Computed values

Compound  Symmetry  Case  Theory  Remark  Result
GaAl₃O₆  Pc  -  DFT-PBEsol  -  static k value 13.4
alpha-Li₂O  -  -  DFT (r2SCAN)  -  conduction-band effective mass 0.51 m0
CV2  P-3m1  -  MS-B86bl  doubtful  avg. Fermi velocity v_F 2.261 10⁵ m/s
InGeS₃  C2/m  (001) biaxial strain, ε = -2%  mBJ  -  theoretical lowest direct bandgap 1.858 eV